{"formula": "vacuum-separated Hf0.5Zr0.5O2 (001) slab containing 6 cation planes and constructed from the non-centrosymmetric orthorhombic structure (space group Pca2_1)", "case": "c as polar axis, alternating Hf and Zr planes, 1×2 cell, positive face terminated by 2 OH⁻ and negative face by 2 H⁺, 2 Sc for Hf with 1 O vacancy per cell of 53 Å², dopants in the outermost cation layer on the positive side", "xc": "r2SCAN+rVV10", "remark": "not checked against measurements; includes a lasting rearrangement of the host", "average effective coordination number of Sc": 4.8, "average nearest-neighbor bond length of Sc [Å]": 2.067, "average atoms-in-molecules (AIM) charge on scandium [e]": 2.09, "smallest scandium–scandium spacing [Å]": 3.63, "minimum distance r_min from Sc to the O vacancy site [Å]": 2.26, "mean bond-vector change far from the dopant atoms [Å]": 0.01}